2H-SiC (No. 186), (11-20) plane strained biaxially by +0.8%
functional: GFN1-xTB (tight binding)
energy relative to the unstrained cell: 2.051 meV/atom
mean in-plane stress, positive in tension: 3.615 GPa

AlBP2 (P-4m2), +1% biaxial strain in the (001) plane
functional: PET-OMAD-S (machine-learned potential)
mean lattice thermal conductivity at 300 K: 91.11 W/(m K)
lattice thermal conductivity across the c axis at 300 K: 98.66 W/(m K)
lattice thermal conductivity along the c axis at 300 K: 76.01 W/(m K)
mean lattice thermal conductivity at 300 K with a single isotope of each element: 92.45 W/(m K)

trigonal ordered LuAl0.5Ga0.5WO6 (No. 147)
functional: r²SCAN+D3(BJ)-ATM
mean electronic relative permittivity: 4.345
long-wavelength refractive index (mean over directions): 2.084
birefringence (extraordinary less ordinary index): -0.064

monoclinic IBr3Cl4 (No. 6)
functional: PET-OMat-S+D3(BJ) (machine-learned potential)
formation energy: -0.45 eV per atom

tetragonal ordered W0.5Mo0.5Pt (No. 123)
functional: SOGGA
formation energy: -0.25 eV per atom

tetragonal SnMg3S4 (No. 123), shear strain of +1.8% between the [100] and [001] directions
functional: DFT (r2SCAN)
remark: without LO-TO splitting
highest zone-center phonon: 317 cm⁻¹

hexagonal Ir3Cu3V2 (No. 187)
functional: DFT (PBEsol)
lowest optical phonon at the zone centre (negative if imaginary): 80.99 cm⁻¹
resistivity from phonons at 300 K (in the basal plane): 43.86 μΩ cm
resistivity from phonons at 300 K (along c): 25.71 μΩ cm
electron-phonon coupling constant λ: 0.352
electrons' mean free path at 300 K: 4.594 nm

trigonal Ni2LaBaP2 (No. 164), keeping the BaLaNi2As2 lattice
functional: DFT-LDA
density of states within about 0.2 eV of the Fermi level: 0.489 states/eV per atom

monoclinic TiAg4Te2S2 (No. 5)
functional: hybrid DFT (HSE06)
volume: 26.0 Å³ per atom

cubic IrMo2Ti (No. 216)
functional: MACE-MPA-0 (machine-learned potential)
lowest optical phonon at the zone centre (negative if imaginary): 117.7 cm⁻¹

monoclinic InPdSr (No. 12)
functional: DFT (PBEsol)
density of states within about 0.2 eV of the Fermi level: 0.588 states/eV per atom
shear modulus (Hill average): 17.72 GPa
Young's modulus (Hill average): 47.76 GPa
Drude plasma energy (mean over directions): 4.139 eV
resistivity times mean free path, ρλ (mean over directions): 16.52 10⁻¹⁶ Ω m²
Poisson's ratio (Hill average): 0.347

rhombohedral Sn6AuNi5 (No. 148)
functional: DFT (r2SCAN)
calculated band gap: 0.00 eV